DFT results

At the DD-PBE0 on HSE06 geometries level, a complex of a substitutional Zr impurity at the Si site and an interstitial Cu atom in α-quartz SiO2 (space group P3_221) (charge +2, spin 1/2, about C1 symmetry, nucleus: Zr with 4 O at 1.88 to 2.06 Å, part of the defect, 3.0 Å from the atom with the most spin) shows an atomic spin population (Voronoi partitioning) of -0.003 electrons.
According to HSE, a complex of a substitutional Te impurity at the As site and the Ga vacancy in zinc-blende GaAs (space group F-43m) (charge -1, spin 1/2, about Cs symmetry, nucleus: As with 4 Ga at 2.45 to 2.47 Å, 4.05 Å from the atom with the most spin) (remark: sensitive to the k-mesh) has an atomic spin population (Voronoi partitioning) of 0.038 electrons, a s contribution to the site's PAW-sphere spin magnetisation of 0.001 electrons and a p contribution to the site's PAW-sphere spin magnetisation of 0.022 electrons.
According to PBEsol on HSE06 geometries, a substitutional Sr impurity at the Hf site in m-HfO2 (charge -1, spin 1/2, about C1 symmetry, nucleus: Hf with 7 O at 2.03 to 2.28 Å, 3.89 Å from the atom with the most spin) (remark: this charge is never the stable one) has an atomic spin population (Voronoi partitioning) of 0.008 electrons.
According to HSE, Ge on La's site next to interstitial O in hexagonal La2O3 (space group P-3m1) (charge +2, spin 1/2, about C1 symmetry, nucleus: La with 7 O at 2.34 to 2.81 Å, 4.78 Å from the atom with the most spin) has an atomic spin population (Voronoi partitioning) of 0.001 electrons.
At the r2SCAN on HSE06 geometries level, a complex of a substitutional N impurity at the O site and a substitutional N impurity at the O site in cubic Y2O3 (space group Ia-3) (charge -1, spin 1/2, about C2 symmetry, nucleus: Y with 1 N at 2.29 Å and 5 O at 2.29 to 2.34 Å, 2.29 Å from the atom with the most spin, mean of 2 alike) (remark: this charge is never the stable one) shows an atomic spin population (Voronoi partitioning) of -0.002 electrons.
At the PBEsol on HSE06 geometries level, a substitutional Ni impurity at the Si site in zinc-blende Si0.5Ge0.5 (an ordered alloy, charge +1, spin 1/2, about C3v symmetry, nucleus: Si with 4 Ge at 2.40 Å, 7.84 Å from the atom with the most spin, mean of 3 alike) (remark: sensitive to the k-mesh) shows an atomic spin population (Voronoi partitioning) of 0.010 electrons.
According to r2SCAN on HSE06 geometries, Pt on Al's site in wurtzite AlN (space group P63mc) (charge +2, spin 1/2, about Cs symmetry, nucleus: Pt with 4 N at 1.97 to 2.03 Å, part of the defect and with the most spin) has an atomic spin population (Voronoi partitioning) of 0.398 electrons.
According to r2SCAN on HSE06 geometries, a complex of a substitutional Ga impurity at the Sn site and a substitutional In impurity at the Sn site in tetragonal rutile SnO2 (charge -1, spin 1/2, about Cs symmetry, nucleus: Sn with 6 O at 2.05 to 2.09 Å, 3.61 Å from the atom with the most spin) has an atomic spin population (Voronoi partitioning) of -0.001 electrons.
According to PBEsol on HSE06 geometries, Cu at a substitutional site in diamond-cubic Ge (at the measured lattice, charge -1, spin 1, about C3v symmetry, nucleus: Ge with 4 Ge at 2.44 to 2.45 Å, 3.96 Å from the atom with the most spin, mean of 3 alike) (remark: the ground state is unsure; probably depends on the cell's size; sensitive to the k-mesh) has an atomic spin population (Voronoi partitioning) of 0.018 electrons.
At the r2SCAN on HSE06 geometries level, a complex of a substitutional Nb impurity at the Zr site and a substitutional Sc impurity at the Zr site in monoclinic ZrO2 (space group P2_1/c) (charge -1, spin 1/2, about C1 symmetry, nucleus: Nb with 7 O at 1.96 to 2.31 Å, part of the defect and with the most spin) shows an atomic spin population (Voronoi partitioning) of 0.731 electrons.
At the PBEsol on HSE06 geometries level, Fe on Ga's site next to Li on Ga's site in beta-Ga2O3 (space group C2/m) (charge -2, spin 5/2, on the Ga site with 6 O at a mean 2.00 Å and the Ga site with 6 O at a mean 2.00 Å, about C1 symmetry, nucleus: Fe with 6 O at 1.86 to 2.24 Å, part of the defect and with the most spin) shows an atomic spin population (Voronoi partitioning) of 4.017 electrons.
At the r2SCAN on HSE06 geometries level, Au on Si's site next to interstitial Cr in diamond cubic Si (space group Fd-3m) (charge +1, spin 1, about C3v symmetry, nucleus: Si with 4 Si at 2.35 to 2.36 Å, 8.21 Å from the atom with the most spin, mean of 3 alike) (remark: may be spin-contaminated) shows an atomic spin population (Voronoi partitioning) of -0.029 electrons.
According to PBEsol on HSE06 geometries, a complex of a substitutional Sr impurity at the Hf site and a substitutional Sr impurity at the Hf site in ordered Hf0.5Zr0.5O2 (space group Pc) (polar orthorhombic phase, Hf and Zr in alternate (001) planes, charge -1, spin 1/2, about C1 symmetry, nucleus: Zr with 7 O at 2.03 to 2.38 Å, 2.11 Å from the atom with the most spin) (remark: this charge is never the stable one) has an atomic spin population (Voronoi partitioning) of -0.008 electrons.
At the r2SCAN on HSE06 geometries level, a complex of Mg at a substitutional site and S at a substitutional site in cubic diamond (C) (charge -1, spin 1/2, about Cs symmetry, nucleus: C with 3 C at 1.50 to 1.52 Å and 1 S at 1.84 Å, 1.84 Å from the atom with the most spin) (remark: this charge is never the stable one; probably depends on the cell's size) shows an atomic spin population (Voronoi partitioning) of 0.142 electrons.
According to DD-PBE0 on HSE06 geometries, Fe on In's site in zinc-blende InP (space group F-43m) (charge -1, spin 2, about D2d symmetry, nucleus: P with 1 Fe at 2.43 Å and 3 In at 2.54 to 2.55 Å, 2.43 Å from the atom with the most spin, mean of 4 alike) has an atomic spin population (Voronoi partitioning) of 0.048 electrons.
According to DD-PBE0 on HSE06 geometries, a complex of a substitutional Y impurity at the Ti site and a substitutional Y impurity at the Ti site in anatase TiO2 (charge -1, spin 1/2, about C1 symmetry, nucleus: Y with 6 O at 2.10 to 2.28 Å, part of the defect, 4.64 Å from the atom with the most spin) has an atomic spin population (Voronoi partitioning) of 0.000 electrons.
According to r2SCAN on HSE06 geometries, an interstitial Ir atom in beta-Si3N4 (charge -2, spin 1/2, about C3h symmetry, nucleus: Si with 4 N at 1.78 to 1.86 Å and 1 Ir at 2.45 Å, 2.45 Å from the atom with the most spin, mean of 3 alike) (remark: this charge is never the stable one) has an atomic spin population (Voronoi partitioning) of 0.039 electrons.
At the r2SCAN on HSE06 geometries level, a complex of a substitutional Hf impurity at the Al site and a substitutional Si impurity at the Al site in α-Al2O3 (charge +1, spin 1/2, about C3 symmetry, nucleus: Hf with 6 O at 2.04 to 2.07 Å, part of the defect, 2.7 Å from the atom with the most spin) (remark: this charge is never the stable one) shows an atomic spin population (Voronoi partitioning) of 0.119 electrons.
At the DD-PBE0 on HSE06 geometries level, a complex of a substitutional B impurity at the Si site and a substitutional Mg impurity at the Si site in 4H-SiC (4H polytype, charge -2, spin 1/2, on the quasi-cubic site of Si and the quasi-cubic site of Si, about C1 symmetry, nucleus: Si with 4 C at 1.87 to 1.90 Å, 4.36 Å from the atom with the most spin) shows an atomic spin population (Voronoi partitioning) of 0.013 electrons.
According to DD-PBE0 on HSE06 geometries, a substitutional Cr impurity at the Ga site in zinc-blende GaP (space group F-43m) (charge 0, spin 3/2, about C3v symmetry, nucleus: P with 4 Ga at 2.36 to 2.37 Å, 5.93 Å from the atom with the most spin, mean of 6 alike) has an atomic spin population (Voronoi partitioning) of -0.010 electrons.
At the PBEsol on HSE06 geometries level, a complex of a substitutional Mn impurity at the Ga site and interstitial N in wurtzite GaN (charge +1, spin 2, about Cs symmetry, nucleus: Ga with 4 N at 1.94 to 1.97 Å, 3.16 Å from the atom with the most spin, mean of 2 alike) (remark: a state with opposed spins is lower; not HSE06's ground state) shows an atomic spin population (Voronoi partitioning) of 0.009 electrons.
According to PBEsol on HSE06 geometries, Sc on Mg's site next to a vacancy of Mg in MgO (space group Fm-3m) (charge +2, spin 3/2, about C2v symmetry, nucleus: Sc with 6 O at 2.05 to 2.17 Å, part of the defect, 3.57 Å from the atom with the most spin) has an atomic spin population (Voronoi partitioning) of -0.001 electrons.
At the DD-PBE0 on HSE06 geometries level, F on O's site next to N on O's site in HfSiO4 (space group I41/amd) (charge +1, spin 1/2, about Cs symmetry, nucleus: Hf with 6 O at 2.05 to 2.24 Å, 1 N at 2.19 Å and 1 F at 2.61 Å, 2.19 Å from the atom with the most spin) shows an atomic spin population (Voronoi partitioning) of -0.004 electrons.